DFT results

We ran HSE06 on Cr3Cu in Pm-3n, #223 (remark: doubtful: it includes the strain energy of another functional's geometry) and found that its ΔH_f is 1.19 eV/atom. We ran WC on AgCu in Cmmm, #65 and found that its ΔH_f is 0.08 eV/atom. When ordered W0.5Mo0.5Rh in P4/mmm, #123 is calculated with RPA@r2SCAN, the ΔH_f is -0.16 eV/atom. When RuPSe in P21/c is calculated with HSE06, the ΔH_f is -0.65 eV/atom. We ran PBEsol on HfCoNiSi3 in R3m, #160 and found that its ΔH_f is -0.58 eV/atom. When IrCd2Sn2 in P4/nbm, #125 (superlattice with a 2 + 2 repeat) is calculated with r2SCAN, the ΔH_f is 0.02 eV/atom. We ran MS-B86bl on VAu2 in C2/m (remark: doubtful: it includes the strain energy of another functional's geometry) and found that its ΔH_f is -0.09 eV/atom. When Ca2HfTiSb4 in P2_1/m, #11 (superlattice with a 2 + 2 repeat) is calculated with HSE06 (remark: doubtful: it includes the strain energy of another functional's geometry), the ΔH_f is -0.80 eV/atom.